Computed values

r²SCAN gives an O atom (bonded to 3 In and 1 Zn; 3.93 Å from the defect) at an O vacancy holding two H (charge +2; as one H on metal and a hydroxyl; the missing O was bonded to 2 Ga and 1 Zn; nearest metals Ga at 1.8 Å, Ga at 1.9 Å, Zn at 2.5 Å, Zn at 3.9 Å and Ga at 3.9 Å) in amorphous InGaZnO4 (remark: such values missed their lab check; a learned potential made the glass) an electric quadrupole coupling constant C_Q of the O-17 nucleus of -2.36 MHz and a quadrupolar asymmetry parameter η<sub>Q</sub> of 0.42.